Calculated properties

Compound & Space group & System & Method & Remark & Result \\
\hline
hafnium germanide Hf3Ge2 & P4/mbm & Sc_Hf (6-fold site), substituted fraction x = 1/18 & DFT-PBEsol & - & DOS within ~0.4 eV of EF 0.643 states/eV per atom \\
scandium niobium silicide ScNbSi4 & I4/mmm & - & DFT-PBE & - & DOS within ~0.4 eV of EF 0.526 states/eV per atom \\
hafnium zirconium molybdenum silicide HfZrMo2Si2 & Pmc21 & - & rev-vdW-DF2+U & - & DOS within ~0.4 eV of EF 0.413 states/eV per atom \\
tantalum niobium carbide TaNbC2 & P-6m2 & W_Nb, substituted fraction x = 1/9 & optB88-vdW & - & DOS within ~0.4 eV of EF 0.702 states/eV per atom \\
pyrite CuS2 & - & Ni_Cu, substituted fraction x = 1/8 & DFT-PBE & - & DOS within ~0.4 eV of EF 0.483 states/eV per atom \\
molybdenum chromium boride MoCrB8 & C2/m & - & DFT-PBE & - & DOS within ~0.4 eV of EF 0.126 states/eV per atom \\
AgCuAl2 intermetallic & P4mm & Li_Ag, substituted fraction x = 1/8 & DFT-PBEsol & doubtful & DOS within ~0.4 eV of EF 0.389 states/eV per atom \\
CoIr intermetallic & P4/mmm & - & DFT-PBEsol & - & DOS within ~0.4 eV of EF 1.335 states/eV per atom; spin polarisation of the electronic states near the Fermi level -6.05 %; Hill shear modulus 188.8 GPa; isotropic Young's modulus in the Voigt–Reuss–Hill (VRH) scheme 473.5 GPa; largest local spin magnetic moment μ_spin 0.814 μ_B; Poisson's ratio (Voigt–Reuss–Hill average) 0.254 \\
η2-AlCu & C2/m & Ga_Al (next to 3 Al and 8 Cu), Ga doping level: 10% & DFT (LDA) & - & DOS within ~0.4 eV of EF 0.214 states/eV per atom \\
Ge4Si3C & P3m1 & - & DFT-r2SCAN & - & DOS within ~0.4 eV of EF 0.089 states/eV per atom \\
NbMo3S8 & Imm2 & N substituting for S (site 4 of 4), 12.5% N & optB86b-vdW & doubtful: the average over energy may be far from the value at the Fermi level itself, and can even change the other way & DOS within ~0.4 eV of EF 0.252 states/eV per atom \\
CuHfTiSb3 & Pmm2 & - & DFT-PBEsol & - & DOS within ~0.4 eV of EF 0.623 states/eV per atom \\
titanium molybdenum sulfide TiMoS4 & P-6m2 & N_S (next to 3 Ti), substituted fraction x = 1/16 & PBE+D3(BJ) & doubtful: the average over energy may be far from the value at the Fermi level itself, and can even change the other way & DOS within ~0.4 eV of EF 0.193 states/eV per atom \\
strontium gold silicide SrAuSi3 & I4mm & V_Sr^{×}, 25-atom supercell & DFT-PBE & - & DOS within ~0.4 eV of EF 0.341 states/eV per atom \\
cubic Ti3Sb & - & - & optB86b-vdW & - & DOS within ~0.4 eV of EF 1.526 states/eV per atom \\
zirconium titanium nitride Zr2Ti3N5 & C2/m & - & DFT-PBEsol & - & DOS within ~0.4 eV of EF 0.402 states/eV per atom \\
tantalum silicide Ta2Si & I4/mcm & As_Si, As doping level: 12.5% & DFT-PBEsol & - & DOS within ~0.4 eV of EF 0.600 states/eV per atom \\
zirconium silicide ZrSi2 & C2/c & Y_Zr, substituted fraction x = 1/10 & DFT-PBEsol & - & DOS within ~0.4 eV of EF 0.220 states/eV per atom \\
hafnium nitride HfN & P63/mmc & - & DFT-PBE & - & DOS within ~0.4 eV of EF 0.235 states/eV per atom \\
Hf4ZrCN4 & Cm & V_N^{×} (site 1 of 4), 30-atom supercell & DFT-PBE & - & DOS within ~0.4 eV of EF 0.276 states/eV per atom \\
CaNi2Si & P63/mmc & Zn substituting for Ni, 1 in 16 & PW91 & - & DOS within ~0.4 eV of EF 0.530 states/eV per atom \\
Zr8C3N5 & Cm & O_N (site 2 of 5), O doping level: 20% & DFT-PBEsol & - & DOS within ~0.4 eV of EF 0.275 states/eV per atom \\
Fe4CoNi3 intermetallic & Cmmm & V_Ni^{×} (next to 2 Co, 8 Fe and 2 Ni), 32-atom supercell & DFT-PBE & - & DOS within ~0.4 eV of EF 0.946 states/eV per atom; spin polarisation of the electronic states near the Fermi level -45.23 %; net spin magnetization integrated over the cell 55.31 μ_B; largest local spin magnetic moment μ_spin 2.703 μ_B \\
platinum palladium silicide PtPdSi2 & P21/m & As_Si (site 1 of 2), -3% biaxial strain in the (010) plane (indexed on the ordered cell), 1 in 16 & DFT-PBE & - & DOS within ~0.4 eV of EF 0.250 states/eV per atom \\